Simulation summary

[r2SCAN+rVV10] ZrY4Sb5 (No. 139): energy of formation = -1.25 eV/atom
[r2SCAN] HgAgBaF6 (No. 1): energy of formation = -2.31 eV/atom
[r2SCAN] RbCdS3C3N3 (No. 14): energy of formation = -0.17 eV/atom
[r2SCAN+rVV10] Cu2Li2Br5 (No. 2): energy of formation = -0.93 eV/atom
[r2SCAN] Er2OS2 (P21/c): energy of formation = -2.98 eV/atom
[r2SCAN] RhCa2Si2 (No. 12): energy of formation = -0.76 eV/atom
[r2SCAN] CuEuLaS3 (No. 62): energy of formation = -1.97 eV/atom
[r2SCAN+U] NpIn2Br6 (No. 14): energy of formation = -1.27 eV/atom